When Ca2FeO3Cl (space group P4/nmm) (-1% biaxial strain in the (001) plane) is calculated with r²SCAN, the unit-cell parameter a is 3.797 Å, the c-axis length is 13.89 Å, the volumetric mass density is 3.639 g/cm³, the average nearest-neighbor distance is 2.176 Å, the shortest center-to-vertex distance in the O coordination polyhedron is 1.890 Å and the longest O–neighbour distance in the first coordination sphere is 1.928 Å. When unstrained Ca2FeO3Cl (P4/nmm) is measured, a = 3.839, c = 13.673 Å.

We ran HSE06 on Hg3Zn3Se4Te2 (space group Cm, no. 8) and found that its unit-cell parameter a is 15.89 Å, its unit-cell edge length b is 4.303 Å, its c-axis length is 10.27 Å, its volumetric mass density is 6.720 g/cm³, its average nearest-neighbor distance is 2.561 Å and its lattice angle β of the conventional cell is 105.7 °.

We ran r²SCAN on Hf4Te5S (space group C2/m) (remark: doubtful) and found that its unit-cell parameter a is 17.39 Å.

We ran r²SCAN on Ag8Li (space group P-3m1, no. 164) and found that its unit-cell parameter a is 2.906 Å, its c-axis length is 20.99 Å, its volumetric mass density is 9.412 g/cm³, its average nearest-neighbor distance is 2.852 Å, its shortest center-to-vertex distance in the Ag coordination polyhedron is 2.772 Å and its longest Ag–neighbour distance in the first coordination sphere is 2.922 Å.

We ran r²SCAN on SnPtS2Te2 (space group Imm2, no. 44) (+1% [010] uniaxial strain) and found that its unit-cell parameter a is 7.653 Å, its unit-cell edge length b is 7.921 Å, its c-axis length is 10.61 Å, its volumetric mass density is 6.536 g/cm³, its average nearest-neighbor distance is 2.560 Å and its shortest center-to-vertex distance in the Sn coordination polyhedron is 2.596 Å.

When WNb2S6 (space group P-6m2, no. 187) (2 GPa) is calculated with r2SCAN+D3(BJ), the unit-cell parameter a is 3.253 Å, the c-axis length is 18.20 Å, the volumetric mass density is 5.594 g/cm³, the average nearest-neighbor distance is 2.437 Å, the shortest center-to-vertex distance in the S coordination polyhedron is 2.420 Å and the longest S–neighbour distance in the first coordination sphere is 2.454 Å.

We ran r²SCAN on Sc2ZnSb4 (space group P-4m2) (-0.8% biaxial strain in the (001) plane) and found that its unit-cell parameter a is 4.143 Å, its c-axis length is 9.875 Å, its volumetric mass density is 6.293 g/cm³, its average nearest-neighbor distance is 2.848 Å, its shortest center-to-vertex distance in the Sb coordination polyhedron is 2.643 Å and its longest Sb–neighbour distance in the first coordination sphere is 3.141 Å.

We ran PBEsol on HfFe2Pd9 (space group P4/mmm, no. 123) (+2% (110) biaxial strain) and found that its unit-cell parameter a is 3.891 Å, its c-axis length is 11.83 Å, its volumetric mass density is 11.58 g/cm³, its average nearest-neighbor distance is 2.703 Å, its shortest center-to-vertex distance in the Fe coordination polyhedron is 2.703 Å and its longest Fe–neighbour distance in the first coordination sphere is 2.799 Å.

We ran r²SCAN on Ag4Cd2SnGeS8 (space group Pm, no. 6) (1.5 GPa) and found that its unit-cell parameter a is 6.674 Å, its unit-cell edge length b is 7.837 Å, its c-axis length is 7.090 Å, its volumetric mass density is 4.944 g/cm³, its average nearest-neighbor distance is 2.383 Å and its shortest center-to-vertex distance in the Ag coordination polyhedron is 2.483 Å.

When NaScAg2Cl6 (space group R3, no. 146) (6 GPa) is calculated with HSE06, the unit-cell parameter a is 6.627 Å, the c-axis length is 16.77 Å, the volumetric mass density is 3.878 g/cm³ and the average nearest-neighbor distance is 2.476 Å.

We ran PBEsol on CoCu3 (space group Pm-3m, no. 221) (parallel spins) and found that its unit-cell parameter a is 3.543 Å, its volumetric mass density is 9.321 g/cm³ and its average nearest-neighbor distance is 2.505 Å.

When SrSb4O6Br2 (space group I4/mmm, no. 139) is calculated with HSE06+D3, the unit-cell parameter a is 3.780 Å, the c-axis length is 32.62 Å, the volumetric mass density is 5.917 g/cm³, the average nearest-neighbor distance is 2.321 Å, the shortest center-to-vertex distance in the Br coordination polyhedron is 3.086 Å and the longest Br–neighbour distance in the first coordination sphere is 4.179 Å.

When La2Ni4ZnGa3 (space group P-4m2) is calculated with r²SCAN, the unit-cell parameter a is 4.227 Å, the c-axis length is 9.667 Å, the volumetric mass density is 7.568 g/cm³ and the average nearest-neighbor distance is 2.573 Å.

We ran HSE06 on In3Y4BN8 (space group P3m1) (at 5 GPa) and found that its unit-cell parameter a is 3.584 Å, its c-axis length is 21.89 Å, its volumetric mass density is 5.612 g/cm³, its average nearest-neighbor distance is 2.066 Å, its shortest center-to-vertex distance in the In coordination polyhedron is 2.120 Å and its longest In–neighbour distance in the first coordination sphere is 2.341 Å.

We ran r²SCAN on V6GeSn (space group Pm-3) (at 6 GPa) and found that its unit-cell parameter a is 4.794 Å, its volumetric mass density is 7.490 g/cm³, its average nearest-neighbor distance is 2.388 Å and its mean distance between the tin site and the 12 closest atoms is 2.704 Å.

When VTiNbS6 (space group Cm, no. 8) is calculated with rev-vdW-DF2, the unit-cell parameter a is 17.01 Å, the unit-cell edge length b is 3.277 Å, the c-axis length is 6.225 Å, the volumetric mass density is 3.860 g/cm³, the average nearest-neighbor distance is 2.410 Å and the lattice angle β of the conventional cell is 107.8 °.